{"compound": "sandwich of non-crystalline Al2O3 between TiN(001) slabs (oxygen content raised by 5.2 atoms per nm²)", "system": "O atom (bonded to 2 Al at 1.80 to 1.82 Å and 1 Ti at 1.91 Å; 2.5 Å from the defect's centre; 1.8 Å into the amorphous Al2O3 from the electrode's outer plane) at an O vacancy (1.9 Å into the amorphous Al2O3 from the electrode's outer plane) in a stack", "method": "PBEsol ΔSCF on r2SCAN geometries", "remark": "atoms' shifts narrowly missed their lab check; one small model of the interface; the stack has a lower, rebuilt form", "O 1s chemical shift relative to the same atom in the absence of the defect [eV]": 0.47, "initial-state contribution to the O 1s core-level shift relative to the same atom without the defect [eV]": 0.19, "final-state relaxation contribution to the O 1s BE shift vs. the same atom with no defect [eV]": 0.28}
{"compound": "B4 ZnO", "system": "F_O-V_O, charge +1, atom: O with 4 Zn at 1.93 to 2.00 Å, 3.1 Å from the defect", "method": "PBEsol ΔSCF on r2SCAN geometries", "remark": "such values missed their lab check", "ΔBE(O 1s) vs. defect-free bulk [eV]": 0.43}
{"compound": "Si(100)-(2×1):H,OH with one of each on every dimer and all OH along the same edge of the row", "system": "O atom (in O3Ru; bonded to Ru, and to Si of the surface; accepting an H bond from O) of reacted RuO4 (split into O2Ru (on Si) and 2 × O (on Si)), adsorbed at an areal density of 0.85/nm²", "method": "r2SCAN ΔSCF on r2SCAN+rVV10 geometries", "remark": "not checked against measurements; other products may be lower; less sure, as electrons probably drifted into a level that the hole pulls down", "O 1s binding energy shift relative to O bonded to Ru in gas-phase RuO4 [eV]": -4.92, "final-state contribution to the O 1s core-level shift relative to O bonded to Ru in gas-phase RuO4 [eV]": -1.73}
{"compound": "amorphous Al2O3 on amorphous InGa3Zn2O8", "system": "O atom (bonded to 1 H at 0.98 Å, 1 Ga at 1.84 Å and 1 Zn at 1.99 Å; bonded to the added H; 1.7 Å into the amorphous InGa3Zn2O8 from the interface) at a Ga vacancy with added 2 H (charge -1; 2.4 Å into the amorphous InGa3Zn2O8 from the interface) in a stack", "method": "HSE06 ΔSCF", "remark": "atoms' shifts narrowly missed their lab check; one small model of the interface; includes a wider rearrangement of the stack", "O 1s chemical shift relative to the same atom in the absence of the defect [eV]": 0.72}
{"compound": "monoclinic HfO2(010) between TiN(001) electrodes", "system": "O atom (bonded to 3 Hf at 2.06 to 2.18 Å; 4.4 Å into the monoclinic HfO2(010) from the electrode's outer plane) in a stack", "method": "LAK ΔSCF on r2SCAN geometries", "remark": "atoms' shifts narrowly missed their lab check; one small model of the interface; the stack has a lower, rebuilt form; the shift's zero is unsure by a few tenths of an eV", "oxygen 1s binding energy minus its average over the monoclinic HfO2(010) region 3 to 5.5 Å away from the metal [eV]": 0.36}
{"compound": "low quartz (SiO2)", "system": "C_O defect, charge -2, atom: O with 1 Si at 1.54 Å, 1.9 Å from the defect", "method": "HSE06 ΔSCF on r2SCAN geometries", "remark": "such values missed their lab check", "ΔBE(O 1s) vs. defect-free bulk [eV]": -5.75}
{"compound": "bare Ru(0001)", "system": "O atom (bonded to C, and to Ru of the surface) of intact adsorbed CF3COOH, coverage 0.99 per nm²", "method": "RPBE ΔSCF on r2SCAN+rVV10 geometries", "remark": "not checked against measurements", "O 1s core-level shift (CLS) from O bound to C in gas-phase CF3COOH after conversion to the vacuum scale by adding the adsorbate-free surface's work function [eV]": -4.12}
{"compound": "amorphous mixed oxide of indium, gallium and zinc in the atomic proportions 3:2:1", "system": "O atom (neighbours Zn at 1.94 Å (which has 4 O), In at 2.09 Å (5 O), In at 2.10 Å (5 O)), defect-free, melt-quenched sample 2", "method": "LAK ΔSCF on r2SCAN geometries", "remark": "not checked against measurements; a learned potential made the glass", "ΔE_B(O 1s) with respect to the pristine-film O average [eV]": -0.35}
{"compound": "amorphous In-Ga-Zn oxide (In:Ga:Zn = 2:1:2)", "system": "O atom (of a hydroxyl; neighbours In at 2.21 Å (which has 5 O), In at 2.25 Å (6 O); H at 0.968 Å; 0.97 Å from the defect) at interstitial H (charge -1; as a hydroxyl; nearest metals In at 2.6 Å, In at 2.6 Å, Zn at 2.7 Å, Zn at 2.8 Å and Zn at 3.0 Å)", "method": "r2SCAN ΔSCF", "remark": "a learned potential made the glass; it may ionize in a larger cell; metals trap two of the electrons, and in HSE06 such forms are almost never as stable as charge +1; includes a lasting rearrangement of the glass; without the cell's charged background, about 0.2 eV higher per unit of positive charge", "ΔE_B(O 1s) with respect to the pristine-film O average [eV]": 1.23}
{"compound": "amorphous InGaZnO4 of low density (4.75 g/cm³)", "system": "O atom (of a hydroxyl; neighbours Ga at 1.82 Å (which has 4 O), In at 2.24 Å (6 O); H at 1.006 Å; 1.01 Å from the defect) at interstitial H (charge -1; as a hydroxyl; nearest metals Ga at 2.4 Å, In at 2.5 Å, In at 2.6 Å, In at 2.8 Å and Ga at 3.0 Å)", "method": "r2SCAN ΔSCF", "remark": "a learned potential made the glass; it may ionize in a larger cell; metals trap two of the electrons, and in HSE06 such forms are almost never as stable as charge +1; without the cell's charged background, about 0.2 eV higher per unit of positive charge", "ΔE_B(O 1s) with respect to the pristine-film O average [eV]": 0.81}
{"compound": "amorphous mixed oxide of indium, gallium and zinc in the atomic proportions 1:2:1", "system": "O atom (neighbours Zn at 1.90 Å (which has 5 O), Zn at 1.96 Å (4 O), In at 2.11 Å (6 O), In at 2.33 Å (5 O); 2.55 Å from the defect) at an O vacancy holding two H (charge 0; as two H on metals; the missing O was bonded to 1 In, 2 Ga and 1 Zn; nearest metals Zn at 1.9 Å, Ga at 2.0 Å, In at 2.2 Å, Ga at 3.0 Å and Ga at 3.2 Å)", "method": "r2SCAN ΔSCF", "remark": "not checked against measurements; a learned potential made the glass; includes a lasting rearrangement of the glass", "ΔE_B(O 1s) with respect to the pristine-film O average [eV]": -0.78}
{"compound": "cubic Y2O3", "space_group": "Ia-3", "system": "Ti on Y's site, charge +1, on the Y site with 6 O at 2.28 Å, atom: O with 1 Ti at 2.03 Å and 3 Y at 2.32 to 2.37 Å, 2.0 Å from the defect", "method": "r2SCAN ΔSCF", "remark": "such values missed their lab check", "ΔBE(O 1s) vs. defect-free bulk [eV]": 0.38, "initial-state term of ΔE_B(O 1s) (defective minus perfect crystal) [eV]": 0.61, "screening contribution to the O 1s binding-energy shift with respect to the pristine crystal [eV]": -0.23}
{"compound": "am-In2O3", "system": "O atom (of a hydroxyl; neighbours In at 2.24 Å (which has 6 O), In at 2.26 Å (6 O), In at 2.27 Å (6 O); H at 0.996 Å; 1.0 Å from the defect) at interstitial H (charge -1; as a hydroxyl; nearest metals In at 2.9 Å, In at 2.9 Å, In at 2.9 Å, In at 3.0 Å and In at 3.0 Å)", "method": "r2SCAN ΔSCF", "remark": "a learned potential made the glass; it may ionize in a larger cell; metals trap two of the electrons, and in HSE06 such forms are almost never as stable as charge +1; includes a lasting rearrangement of the glass; without the cell's charged background, about 0.2 eV higher per unit of positive charge", "ΔE_B(O 1s) with respect to the pristine-film O average [eV]": 1.76}
{"compound": "amorphous Al2O3 between Mo(110) electrodes with 6.2 more O per nm²", "system": "O atom (bonded to 2 Al at 1.69 to 1.72 Å with an angle of 141°; 2.5 Å from the defect's centre; 2.6 Å into the amorphous Al2O3 from the electrode's outer plane) at a Mo vacancy (0.3 Å outside the electrode's outer plane) in a stack", "method": "r2SCAN ΔSCF", "remark": "atoms' shifts narrowly missed their lab check; one small model of the interface; the stack has a lower, rebuilt form; the shift's zero is unsure by a few tenths of an eV", "ΔBE(O 1s) vs. the defect-free a-Al2O3 average at 3–5.5 Å from the metal [eV]": -1.74}
{"compound": "amorphous mixed oxide of indium, gallium and zinc in the atomic proportions 5:1:3", "system": "O atom (neighbours Ga at 1.87 Å (which has 4 O), Zn at 1.88 Å (3 O), Zn at 1.91 Å (4 O); 2.86 Å from the defect) at an O vacancy (charge +2; the missing O was bonded to 2 In and 2 Zn; nearest metals In at 2.4 Å, Zn at 2.5 Å, Zn at 2.5 Å, In at 2.7 Å and Zn at 3.0 Å)", "method": "LAK ΔSCF on r2SCAN geometries", "remark": "not checked against measurements; a learned potential made the glass; without the cell's charged background, about 0.2 eV higher per unit of positive charge", "ΔE_B(O 1s) with respect to the pristine-film O average [eV]": 0.39}
{"compound": "crystalline Si(001) with a nitrided SiO2 overlayer", "system": "O atom (bonded to 2 Si at 1.62 to 1.63 Å with an angle of 129°; 3.4 Å from the defect's centre; 2.0 Å into the amorphous SiO2 from the interface) at a Si dangling bond (backed by three Si) with added F (charge 0; 0.6 Å into the Si from the interface) in a stack", "method": "HSE06 ΔSCF", "remark": "atoms' shifts narrowly missed their lab check; one small model of the interface", "O 1s chemical shift relative to the same atom in the absence of the defect [eV]": -0.10}